* In3SeF7, bromine substituting for fluorine (site 1 of 3) in a sheet, 1 of 21 replaced: HSE06 hybrid DFT (remark: doubtful) EA 3.9 eV
* cobalt aluminide(001) (P213), t_film = 6.8 Å: r2SCAN meta-GGA density of states N(E) averaged over approximately E_F ± 0.2 eV 0.651 states/eV per atom, spin polarization around the Fermi energy -35.89 %, largest atomic spin magnetic moment 1.390 μB
* RuRh2Al3 (P4/mmm): WC density of states N(E) averaged over approximately E_F ± 0.4 eV 0.311 states/eV per atom
* Sc2VC2(010) (C2/c), t_film = 9.7 Å: HSE06 hybrid DFT (remark: doubtful: it includes the strain energy of another functional's geometry) surface formation energy 2.3 J m-2
* L12 TaRh3, vanadium substituting for rhodium, 1 of 24 replaced: HSE06 hybrid DFT (remark: doubtful: it includes the strain energy of another functional's geometry) substitution energy E_sub 0.4 eV
* MgCd2Hg2Te5 (Cm), V substituting for Cd (site 2 of 2), 1 in 6: HSE06 hybrid DFT calculated occupied-unoccupied gap 0.823 eV, net spin magnetisation per cell 3 μB, largest atomic spin magnetic moment 2.715 μB
* cadmium selenide, slab cut parallel to the (10-10) plane, roughly 11 angstroms thick: HSE06@PBE calculated minimum vertical band gap 1.935 eV
* TiPt5P (P4/mmm), zirconium substituting for titanium, 1 of 4 replaced: SCAN+rVV10 density of states N(E) averaged over approximately E_F ± 0.4 eV 0.504 states/eV per atom
* HfCoSi(001) (Pnma), t_film = 14.0 Å: DFT-LDA density of states N(E) averaged over approximately E_F ± 0.2 eV 0.839 states/eV per atom
* Ta7Ir (Pm-3), neutral Ta-on-Ir antisite, 32-atom cell: GGA-PBEsol density of states N(E) averaged over approximately E_F ± 0.4 eV 0.931 states/eV per atom
* YNiAl2 (Cmmm), (100) surface, 4.2 Å film: GGA-PBEsol density of states N(E) averaged over approximately E_F ± 0.2 eV 1.001 states/eV per atom
* Y5Sc3As2P6 (R-3m): GGA-PBEsol elastic modulus C44 76.87 GPa, formation energy referenced to the R-3m phases of Y5Sc3As8 and Y5Sc3P8 2.978 meV per atom, Hill-averaged Poisson ratio 0.236, polycrystalline P-wave velocity 6.178 km/s, S-wave velocity of the polycrystalline material 3.633 km/s, Debye temperature (elastic) 434.7 K
* ordered Hf0.75Zr0.25S0.5Se1.5, free-standing 2D crystal: HSEsol EA 5.0 eV
* CaFe2Si2 (I4/mmm): HSE12s magnetic moment 1.1 μB per atom
* TlCuHfS3 (Cmcm), tantalum substituting for hafnium, 1 of 6 replaced: r2SCAN meta-GGA substitution energy E_sub 2.7 eV
* Ni3RuCo4Si3Ge (Pm): HSE06 hybrid DFT (remark: doubtful) cell volume per atom 12 Å^3/atom
* Rh4InSe8 (I-4m2), S substituting for Se (4-fold site), 1 in 16: GGA-PBEsol density of states N(E) averaged over approximately E_F ± 0.4 eV 0.538 states/eV per atom
* Y2HfC3 (C2/m): r2SCAN meta-GGA cell volume per atom 15 Å^3/atom
* GaAl6N3P4 (R3m), neutral gallium on the aluminum site (site 5 of 6), 42-atom simulation cell: HISS calculated maximum bandgap in the neighbourhood of the Fermi energy 0.492 eV, calculated occupied-unoccupied gap 0.492 eV
* zirconium disulfide, arsenic substituting for sulfur in a sheet, 1 of 24 replaced: r2SCAN meta-GGA unit-cell parameter a 3.687 angstrom, vertical height h between the lowest and highest atoms 3.113 angstrom, mean dopant–neighbour distance over the 3 closest atoms 2.703 angstrom, relative change in area per atom -0.300 %
* L12 CrPt3: GGA-PBEsol density of states N(E) averaged over approximately E_F ± 0.2 eV 1.178 states/eV per atom, Fermi velocity averaged over the Fermi surface 3.251 10⁵ m/s, spin polarization around the Fermi energy 56.55 %, largest atomic spin magnetic moment 2.693 μB; vs measured: ordered moment 2.22 μB (for Cr, 300 K, ordered alloy)
* Ba2TaS2Se2 (I4/mmm), (100) surface, 11.9 Å film: PET-OMat-S (machine-learned potential) surface formation energy 0.5 J m-2
* BiIn3Te6 (P21/m), sheet, 2 layers: rVV10 work function Φ 4.6 eV
* CdHg2S2Se (C2), bromine substituting for selenium, 1 of 4 replaced: DFT-LDA (remark: doubtful: it includes the strain energy of another functional's geometry) substitution energy E_sub -0.4 eV